First-principles data

The 197Au Mössbauer resonance in Mg₈PdAu₂ [C2/m] was studied in DFT-r2SCAN, where its quadrupole splitting (Au) equals 1.06 mm/s, its field gradient Vzz (Au) equals 8.95 ×10²¹ V/m² and its field gradient's asymmetry (Au) equals 0.85. The 193Ir Mössbauer resonance in VFe₂Ir [P4/mmm] was studied in DFT-r2SCAN, where its quadrupole splitting (Ir) equals -1.39 mm/s, its field gradient Vzz (Ir) equals -9.04 ×10²¹ V/m² and its field gradient's asymmetry (Ir) equals 0.00. The 193Ir Mössbauer spectrum of CaIrZnGa [Cmc21] was studied in DFT-r2SCAN, where its quadrupole splitting (Ir) equals -0.76 mm/s, its field gradient Vzz (Ir) equals -4.94 ×10²¹ V/m² and its field gradient's asymmetry (Ir) equals 0.06. Within DFT-r2SCAN, the 193Ir Mössbauer resonance in SrIrF₆ [R-3] is found to have a quadrupole splitting (Ir) of 7.12 mm/s, a field gradient Vzz (Ir) of 46.2 ×10²¹ V/m² and a field gradient's asymmetry (Ir) of 0.00. Within r2SCAN+rVV10, the 193Ir Mössbauer resonance in Pt₂IrS₆ [C2/m] is found to have a quadrupole splitting (Ir) of 2.77 mm/s, a field gradient Vzz (Ir) of 17.3 ×10²¹ V/m² and a field gradient's asymmetry (Ir) of 0.49. The 193Ir Mössbauer resonance in SrIrZnGa [R3m] was studied in DFT-r2SCAN, where its quadrupole splitting (Ir) equals 3.31 mm/s, its field gradient Vzz (Ir) equals 21.5 ×10²¹ V/m² and its field gradient's asymmetry (Ir) equals 0.00. Within DFT-r2SCAN, the 193Ir Mössbauer resonance in MgIrIn₄ [Pmma] is found to have a quadrupole splitting (Ir) of -0.60 mm/s, a field gradient Vzz (Ir) of -3.66 ×10²¹ V/m² and a field gradient's asymmetry (Ir) of 0.66. The 197Au Mössbauer spectrum of Pd4Au4Zn [I4/mmm] was studied in DFT-r2SCAN, where its quadrupole splitting (Au) equals -0.81 mm/s, its field gradient Vzz (Au) equals -7.49 ×10²¹ V/m² and its field gradient's asymmetry (Au) equals 0.37. Within DFT-r2SCAN, the 193Ir Mössbauer spectrum of HfCoIr [Imma] is found to have a quadrupole splitting (Ir) of -3.51 mm/s, a field gradient Vzz (Ir) of -22.7 ×10²¹ V/m² and a field gradient's asymmetry (Ir) of 0.11. Within r2SCAN+rVV10, the 197Au Mössbauer spectrum of Rb4AgAuAs2 [C2/m] is found to have a quadrupole splitting (Au) of -5.46 mm/s, a field gradient Vzz (Au) of -51.4 ×10²¹ V/m² and a field gradient's asymmetry (Au) of 0.10. The 193Ir Mössbauer resonance in Mg₄IrPtSn₂ [P-6m2] was studied in DFT-r2SCAN, where its quadrupole splitting (Ir) equals -0.47 mm/s, its field gradient Vzz (Ir) equals -3.07 ×10²¹ V/m² and its field gradient's asymmetry (Ir) equals 0.00. The 197Au Mössbauer resonance in LaAuAl₄Ge₂ [R-3m] was studied in DFT-r2SCAN, where its quadrupole splitting (Au) equals 0.62 mm/s, its field gradient Vzz (Au) equals 5.86 ×10²¹ V/m² and its field gradient's asymmetry (Au) equals 0.00. The 193Ir Mössbauer spectrum of IrPtGe2 [Pmn21] was studied in DFT-r2SCAN, where its quadrupole splitting (Ir) equals 1.74 mm/s, its field gradient Vzz (Ir) equals 11.1 ×10²¹ V/m² and its field gradient's asymmetry (Ir) equals 0.34. The 197Au Mössbauer resonance in Ca₄IrAu [C2/c] was studied in DFT-r2SCAN, where its quadrupole splitting (Au) equals 1.07 mm/s, its field gradient Vzz (Au) equals 9.75 ×10²¹ V/m² and its field gradient's asymmetry (Au) equals 0.49. The 197Au Mössbauer resonance in MgPd₃Au₃ [P6₃/m] was studied in DFT-r2SCAN, where its quadrupole splitting (Au) equals 0.77 mm/s, its field gradient Vzz (Au) equals 7.23 ×10²¹ V/m² and its field gradient's asymmetry (Au) equals 0.01. The 197Au Mössbauer resonance in Cs₄Au₃ [I-43d] was studied in DFT-r2SCAN, where its quadrupole splitting (Au) equals -0.08 mm/s, its field gradient Vzz (Au) equals -0.77 ×10²¹ V/m² and its field gradient's asymmetry (Au) equals 0.00. Within DFT-r2SCAN, the 197Au Mössbauer resonance in Ag₅AuZn₆ [Cmmm] is found to have a quadrupole splitting (Au) of 0.28 mm/s. The 193Ir Mössbauer resonance in FeIrAl₂ [Fm-3m] was studied in DFT-r2SCAN, where its quadrupole splitting (Ir) equals -0.23 mm/s, its field gradient Vzz (Ir) equals -1.46 ×10²¹ V/m² and its field gradient's asymmetry (Ir) equals 0.00. The 197Au Mössbauer resonance in ScAuGe [P-62m] was studied in DFT-r2SCAN, where its quadrupole splitting (Au) equals -1.07 mm/s, its field gradient Vzz (Au) equals -9.28 ×10²¹ V/m² and its field gradient's asymmetry (Au) equals 0.73. The 197Au Mössbauer resonance in SrAuZn₂Al [Imm2] was studied in DFT-r2SCAN, where its quadrupole splitting (Au) equals 0.93 mm/s, its field gradient Vzz (Au) equals 8.67 ×10²¹ V/m² and its field gradient's asymmetry (Au) equals 0.23. The 193Ir Mössbauer spectrum of TiIrAu [C2/m] was studied in DFT-r2SCAN, where its quadrupole splitting (Ir) equals -2.36 mm/s, its field gradient Vzz (Ir) equals -15.3 ×10²¹ V/m² and its field gradient's asymmetry (Ir) equals 0.06. Within DFT-r2SCAN, the 197Au Mössbauer spectrum of Sr2AuZn7 [P-4m2] is found to have a quadrupole splitting (Au) of 1.14 mm/s, a field gradient Vzz (Au) of 10.8 ×10²¹ V/m² and a field gradient's asymmetry (Au) of 0.00. The 197Au Mössbauer resonance in LaMgAu₂Ga [I-4m2] was studied in DFT-r2SCAN, where its quadrupole splitting (Au) equals 1.62 mm/s, its field gradient Vzz (Au) equals 13.2 ×10²¹ V/m² and its field gradient's asymmetry (Au) equals 0.99. Within DFT-r2SCAN, the 197Au Mössbauer resonance in AuHfN [I4/mmm] is found to have a quadrupole splitting (Au) of 4.02 mm/s, a field gradient Vzz (Au) of 37.6 ×10²¹ V/m² and a field gradient's asymmetry (Au) of 0.21. The 193Ir Mössbauer resonance in Sr₃Cu₂IrO₉ [P-3m1] was studied in DFT-r2SCAN, where its quadrupole splitting (Ir) equals -0.06 mm/s, its field gradient Vzz (Ir) equals -0.38 ×10²¹ V/m² and its field gradient's asymmetry (Ir) equals 0.00. Within DFT-r2SCAN, the 193Ir Mössbauer spectrum of IrCuZn2 [Pmmn] is found to have a quadrupole splitting (Ir) of -0.87 mm/s, a field gradient Vzz (Ir) of -5.60 ×10²¹ V/m² and a field gradient's asymmetry (Ir) of 0.21. The 197Au Mössbauer resonance in Tl₂AuTaS₄ [Fddd] was studied in r2SCAN+rVV10, where its quadrupole splitting (Au) equals -1.51 mm/s, its field gradient Vzz (Au) equals -14.1 ×10²¹ V/m² and its field gradient's asymmetry (Au) equals 0.29. Within DFT-r2SCAN, the 197Au Mössbauer spectrum of Cs2AuF6 [C2/m] is found to have a quadrupole splitting (Au) of -2.79 mm/s, a field gradient Vzz (Au) of -26.3 ×10²¹ V/m² and a field gradient's asymmetry (Au) of 0.06. The 193Ir Mössbauer resonance in Ca₂CuIrN₂ [Pmmm] was studied in DFT-r2SCAN, where its quadrupole splitting (Ir) equals -9.89 mm/s, its field gradient Vzz (Ir) equals -64.1 ×10²¹ V/m² and its field gradient's asymmetry (Ir) equals 0.09. The 197Au Mössbauer resonance in Sc₄AuCBi [Cmcm] was studied in DFT-r2SCAN, where its quadrupole splitting (Au) equals 3.96 mm/s, its field gradient Vzz (Au) equals 36.4 ×10²¹ V/m² and its field gradient's asymmetry (Au) equals 0.39. The 197Au Mössbauer resonance in La₂IrAuGa [P2₁/m] was studied in DFT-r2SCAN, where its quadrupole splitting (Au) equals 2.28 mm/s, its field gradient Vzz (Au) equals 21.5 ×10²¹ V/m² and its field gradient's asymmetry (Au) equals 0.10. The 197Au Mössbauer resonance in Cs₄AuI₂Br [P2/m] was studied in r2SCAN+rVV10, where its quadrupole splitting (Au) equals -0.13 mm/s, its field gradient Vzz (Au) equals -1.26 ×10²¹ V/m² and its field gradient's asymmetry (Au) equals 0.05.